rev-vdW-DF2 run on BH2 adsorbed on the Rh(111) surface precovered with 6.0 × 10^14 Cl atoms/cm², A = 1.01 nm² finished: shortest B–Rh bond length between adsorbate and surface = 2.08 Å, shortest H–Rh bond length between adsorbate and surface = 1.63 Å, longest B–H bond in the adsorbed species = 1.49 Å